formula, space group, functional, magnetic moment per atom [μ_B/atom]
Ca3LaGaSb4, No. 11, r²SCAN, 0.00
SrAu4S3, No. 11, r²SCAN, 0.00
Cu4IrO4, No. 47, r²SCAN, 0.00
RbFe12Si16O48, No. 5, r2SCAN+U+rVV10, 0.01